CHGNet 0.3.0 (machine-learned potential) gives Fe$_2$AlB$_2$ MAB phase (+1.2% uniaxial strain along [100]) an energy relative to the unstrained cell of 0.620 meV/atom and a uniaxial stress, positive in tension of 1.755 GPa.